Computed values

the first intermediate in the aqueous cleavage of the Si-Ge bond of Si(OH)2-Ge on an edge of a ten-atom cage cut from silicon and capped with H, as on a (100) face, with Si elsewhere (a cluster model of SiGe) by HF2⁻, 3 further explicit waters, etchant at 1 mol/L, associative path; at this point: adduct; ωB97M-V/SMD//B3LYP-D4; WBI(Si–Ge_leaving) 0.61; IAO net charge q(Si) of the central atom 1.36 e; IAO charge q(Ge) of the leaving atom -0.30 e; Si-F Wiberg bond order (new bond) 0.46
aqueous reaction TaO(OH)2-NHTaO(OH)2 + F⁻ (Ta–N cleavage, cluster model of an oxidized Ta nitride surface), 3 added explicit waters, c(etchant) = 1 mol/L, via initial addition of the new group to the metal; LC-ωPBE-D3(BJ)/SMD//B3LYP-D4 (remark: this method missed its lab check; includes the metal's uptake of water; the metal may hold too few waters; forms with a further bridge, which can be much lower, were left out); G_rel of the reactant complex (RC) at 25 °C, with the infinitely separated reactants set to zero -93.4 kJ/mol; Gibbs free energy of the first transition state (Ta-F bond formation) relative to the separated reactants at 25 °C -82.1 kJ/mol; relative Gibbs energy ΔG of the intermediate (bond uncleaved, incoming non-water group bound to the metal, 25 °C, separated reactants as zero) -154.5 kJ/mol; G(TS2) − G(separated reactants) for the Ta–N bond-breaking step at 25 °C -110.5 kJ/mol; relative Gibbs energy of the post-reaction complex (25 °C, separated reactants as zero) -187.6 kJ/mol
Si28B24N54C8H10 model of amorphous SiBCN with 8 at.% hydrogen, reaction B-N + CH3OH → B-OCH3 + H-N of one molecule with one B-N bond, at one 1.43 Å bond picked as typical, with the attacked B bonded to 2 N and 1 C, and the leaving N to 2 B and 1 Si at angles of 107° and 120° to the bond, in the product; r2SCAN+rVV10 (remark: the glass is a bond-switching model; other bonds change too; the attacked bond doesn't fully break); Bader effective charge of the B being attacked 2.18 e; leaving N Bader charge -1.95 e; q_Bader(O of the molecule) -1.40 e; Bader charge q(H) of the transferred atom 0.43 e
α-Al2O3 [#167], N atom occupying an O lattice site, total magnetic moment 0 μB for q = +1 and 1 μB for q = 0; HISS (remark: the spin is unsure; a lower electronic state was found; such values missed their lab check); photon energy of vertical emission on electron capture at charge +1, if radiative 1.98 eV; vertical photoionisation energy for hole release from charge state +1 7.46 eV
monoclinic ZrO2 [#14], pair made of a Ta atom occupying a Zr lattice site and a Sr atom occupying a Zr lattice site, charge -2, spin 1/2, about C1 symmetry, nucleus: Ta with 7 O at 1.95 to 2.27 Å, part of the defect and with the most spin; DD-PBE0 on HSE06 geometries; spin density integrated over the atom's Voronoi cell 0.618 electrons
the gas-phase ligand exchange Ir(Me-amd)(CO)2 + AlH3 → IrH(CO)2 + AlH2(Me-amd), Me-amd: N,N'-dimethylacetamidinate; PW6B95-D3(BJ) on a saddle from the learned potential OrbMol-v2 (remark: not checked against measurements; DFT didn't confirm this saddle); Eel(TS) − Eel(separated reactants) for singlet step 2 of 2 -220.7 kJ/mol
clean (111) surface of Cu2O, C atom (in C4H10AlO; bonded to 3 H and Al) of reacted AlMe2(OiPr) (split into C4H10AlO (on Cu and O) and CH3 (on O)), θ = 0.81 nm⁻²; HSE06 ΔSCF on r2SCAN+rVV10 geometries (remark: not checked against measurements; another termination may be more stable; the surface is metastable, as it has a lower form; includes a rearrangement of the slab; other products may be lower); C 1s core-level shift (CLS) referenced to C coordinated by 3 H and Al in the free Al(CH3)2(OiPr) molecule -1.00 eV
MoSi2(001)/Pca2_1-HfO2(001)/MoSi2(001) junction in short circuit with Si termination of both electrodes, 8 cation planes thick, tetragonal MoSi2 strained to fit the film, abrupt single-domain model, polarization counted from cubic fluorite, polarized from bottom to top, with one O moved from the film's outermost layer into the electrode at the bottom interface, one per 52 Å², neutral cell; r2SCAN+rVV10 (remark: this method missed its lab check); total-energy change for uptake of that oxygen atom by the electrode 3.91 eV
α-cristobalite SiO2(101) with 4.9 single silanols per nm², reaction O-Cu(hfac)* + N2H4 → O-Cu(NHNH2)* + Hhfac (co-reactant's ligand exchange; following O-H* + Cu(hfac)2 → O-Cu(hfac)* + Hhfac; the grafted Cu is bonded to one O of the surface), 1.63 nm² cell; HSE06-D3(BJ)//r2SCAN+rVV10 (remark: not checked against measurements); E_ads before reaction (negative = bound) -1.55 eV; energy change on going from the separated reactants to the separated products 0.37 eV; reaction energy for the lowest-energy site found, between separated reactants and separated products 0.22 eV; energy of reaction from isolated reactants to adsorbed products, before any product desorbs 0.26 eV; energy cost of desorbing the gaseous product from the surface 0.12 eV
bilayer of H-MoSTe (S-Mo-Te from the bottom) in AbA BaB stacking, stacking sequence read from the bottom up, capital letters denote anions; rev-vdW-DF2 (remark: not checked against measurements; rough, as the gap is nearly or fully closed; sensitive to the choice of valence shells); distance from the top atomic plane of the lower layer to the bottom atomic plane of the upper layer 3.205 Å
near-interface Ga vacancy in a pseudomorphic In0.5Ga0.5As/InP(001) heterostructure, 2.3 Å from interface 1 on the In0.5Ga0.5As side, site with 4 As neighbors; hybrid DFT (HSE06) (remark: one site in one model; the defect moves or rebonds away from this site); integrated spin density in charge state +1 0.00 μB; minimum arsenic–arsenic separation across the vacancy in the +1 charge state 2.48 Å
amorphous indium gallium zinc oxide with an atomic ratio of In:Ga:Zn = 3:1:1, O atom (bonded to 3 In; 3.69 Å from the defect) at interstitial H (charge -1; as a hydroxyl; nearest metals Zn at 2.4 Å, Zn at 2.7 Å, In at 2.7 Å, In at 2.9 Å and In at 2.9 Å); DFT (r2SCAN) (remark: not checked against measurements; a learned potential made the glass; metals trap two of the electrons, and in HSE06 such forms are almost never as stable as charge +1; includes a lasting rearrangement of the glass; without the cell's charged background, about 0.2 eV higher per unit of positive charge; with the core hole its sign may differ); ΔEB(O 1s, initial state) with respect to the pristine-film O average -0.55 eV; initial-state O 1s core-level shift (CLS) from the same atom's binding energy in the pristine structure -0.24 eV
a Si vacancy near the interface of SiO2 on Si0.75Ge0.25(001) strained to Si, 2.2 Å into the Si0.75Ge0.25 from interface 1, at a site bonded to 1 Ge + 3 Si; DFT (r2SCAN) (remark: one site in one model; includes a wider rearrangement of the stack; the carrier is trapped on other atoms nearby; its rebonding leaves an atom further out short of a bond; not converged with the cell's size; the same calculation in HSE06 missed its lab check); disproportionation energy U_eff for 2 D^q → D^(q+1) + D^(q−1), q = 0 1.22 eV; disproportionation energy U_eff for 2 D^q → D^(q+1) + D^(q−1), q = -1 0.18 eV
single-atom Y on H-saturated diamond(111) (one H per top-layer C); r2SCAN+rVV10 (remark: this method missed its lab check on metal adatoms); adsorption energy referenced to the isolated gas-phase atom (negative if bound) -0.291 eV
amorphous HfO2 with 6.7 OH per nm², Cl atom (in Cl2Hf; bonded to Hf; accepting an H bond from O) of the adsorbed product of the step O-H* + O-HfCl3* → (O)2HfCl2* + HCl (earlier: HfCl4 binds at O-H and loses Cl as HCl), coverage 0.84 per nm²; PBEsol ΔSCF on r2SCAN+rVV10 geometries (remark: its lab check passed, but had no case like this; one small patch, and a learned potential made the glass; the product may have lower forms); Cl 2p3/2 core-level binding energy (CLBE, from the surface's pre-adsorption vacuum level, aligned to one measured peak) 203.04 eV
Nb segregating to the (21-31) twin boundary of hexagonal close-packed Ru, area per solute atom of 0.93 nm²; RPBE (remark: only its sign in r2SCAN was checked against measurements); Rice-Wang change in work of separation per solute atom, solute at its most stable site on either fracture surface (negative if embrittling) 0.00 eV
reaction Ni(Me-amd)2* → Ni(CH3NC(CH3)NCH2)(Me-amd)* + H* on Al/Ni-terminated NiAl(110) precovered with 11.0 H per nm², 1.64 nm² cell, Me-amd: N,N'-dimethylacetamidinate; r2SCAN+rVV10//rev-vdW-DF2 (remark: the same calculation in rev-vdW-DF2 missed its lab check on clean surfaces' barriers; the clean surface was searched harder than the layer); ETS(covered) − ETS(clean), both relative to the gas phase 1.08 eV
an O vacancy near the interface of Al2O3 on As-terminated GaAs(001), 2.2 Å into the amorphous Al2O3 from interface 1, the upper As-terminated (001) face of GaAs against Al2O3, total charge +1, reaction: H in the O vacancy → the vacancy + H on a nearby anion; HISS + transition-state theory with a kT/h prefactor (remark: one path at one site in one model; an end point may not be fully relaxed; more than one step, with one saddle converged; not checked against measurements); log10 of the ZPE-corrected forward rate constant in s⁻¹ at 125 °C -14.7; log10 of the ZPE-corrected forward rate constant in s⁻¹ at 400 °C -3.2; log10 of the reverse-reaction rate per second with zero-point vibrational energy correction, 125 °C 8.9; log10 of the reverse-reaction rate per second with zero-point vibrational energy correction, 400 °C 10.8
near-interfacial V_Si center in a Si3N4-on-Si(111) stack, 1.7 Å on the Si side of interface 1, site bonded to 4 Si atoms; hybrid DFT (HSE06) (remark: one site in one model; the defect moves or rebonds away from this site); integrated spin density in charge state +2 0.00 μB; minimum silicon–silicon separation across the vacancy in the +2 charge state 3.09 Å
hexagonal Hf [#194], Ta diffusion via vacancies, Hf-site substitutional–vacancy pair, vacancy also on the Hf site; PBEsol on r2SCAN geometries (remark: the same calculation in r2SCAN missed its lab check on differences between solutes); intrinsic diffusion activation energy (equilibrium vacancies) 3.27 eV; activation energy of diffusion at a fixed vacancy concentration 0.91 eV
CoSi2 [Fm-3m], F trapped at a vacancy of Si, F next to 1 Si and 2 Co, including the vacancy's formation, F taken from F2 gas, removed Si referred to the pure element; RPBE on rescaled r2SCAN geometries (remark: not checked against measurements); solution energy without ZPE correction 0.62 eV; solution energy including r2SCAN zero-point energy 0.65 eV
SiH3Cl(ads) → SiH2Cl(ads) + H(ads) on iPr-amd-precovered (1.3 nm⁻²) Ni/Si-terminated NiSi(111), 1.54 nm² cell, iPr-amd: N,N'-diisopropylacetamidinate; harmonic transition-state theory on rev-vdW-DF2 (remark: this method missed its lab check on clean surfaces' barriers; an adsorbed state may be short-lived; getting through the layer probably has a higher barrier; no saddle, as the path falls straight to the products); log10 of the forward rate constant in s⁻¹ at 200 °C 9.9; log10 of the forward rate constant in s⁻¹ at 300 °C 10.1; log10 of the forward rate constant in s⁻¹ at 400 °C 10.3
amorphous Al2O3 on amorphous InGaZnO4, O atom (bonded to 1 H at 0.97 Å, 1 Zn at 2.04 Å and 2 In at 2.27 to 2.36 Å; bonded to the added H; 7.0 Å into the amorphous InGaZnO4 from the interface) at an O vacancy with added 2 H (charge +4; 6.3 Å into the amorphous InGaZnO4 from the interface) in a stack; HSE06 ΔSCF (remark: atoms' shifts narrowly missed their lab check; one small model of the interface; includes a wider rearrangement of the stack; an unsure alignment; the passivant doesn't stay bonded at the defect); EB(O 1s, with defect) − EB(O 1s, same atom without defect) 2.19 eV
a free-standing (001) film of 6 cation layers cut from monoclinic (P21/c) ZrO2, 2×1 cell, bare, doped with 1 Ce for Zr per 54 Å² cell, dopants in the outermost cation layer; r2SCAN on r2SCAN+rVV10 geometries (remark: the same calculation in r2SCAN+rVV10 missed its lab check); E_seg of Ce from mid-film, negative = favorable -0.850 eV per Ce